{"formula": "OsRu3Se8", "sg": "R-3, no. 148", "xc": "LDA", "remark": "doubtful: it includes the strain energy of another functional's geometry", "mixing energy relative to RuSe2 and OsSe2 in the Pa-3 structure [meV atom⁻¹]": -0.944}